First-principles data

With the DFT code (rVV10), we obtain for Mg(cyanogen)[Pt(CN)4] at −0.4% strain a binding energy E_b of adsorbed SO2 of 55.7 kJ mol⁻¹, a binding energy E_b of adsorbed N2O of 30.4 kJ mol⁻¹, a volumetric mass density of 1.37 g cm⁻³ and a maximum free sphere diameter D_f of 4.1 Å.